Computed values

Within HSE06, Al on Zn's site in ZnTe (F-43m) (in its lowest form at each charge) (remark: not checked against measurements) is found to have a triply degenerate eigenvalue of the elastic dipole tensor (q = +1, EF = Ev, > 0 for dilatation of the crystal) of 1.8 eV.
Within r2SCAN, the C interstitial (C_i) in m-ZrO2 (total magnetization (μB): 1 for q = +3, 0 for q = +2, metastable minimum for q = +3) (remark: one charge is never the lowest (negative U); from an extrapolated curve; such barriers missed their lab check, and real ones can be far lower) is found to have an electron capture barrier from Marcus theory (initial charge state +3) of 1.35 eV.
An O atom (bonded to 3 In; 3.20 Å from the defect) at an O vacancy (charge +2; the missing O was bonded to 4 In; nearest metals In at 2.2 Å, In at 2.5 Å, In at 2.5 Å, In at 2.6 Å and In at 3.1 Å) in a-In–Ga–Zn–O with cation ratio In:Ga:Zn = 4:1:1 was studied in LAK on r2SCAN geometries (remark: such values missed their lab check; a learned potential made the glass), where its oxygen-17 quadrupolar coupling C_Q equals 3.71 MHz.
Within LC-ωPBE-D3(BJ)/SMD//B3LYP-D4, the solution-phase reaction HOCl + GeH4 → HCl + GeH3(OH) (solvent: water) (un-ionized molecules at 1 M in pure water, without explicit solvation) (remark: checked against only a few measurements) is found to have a reaction free energy at 25 °C of -275.9 kJ/mol.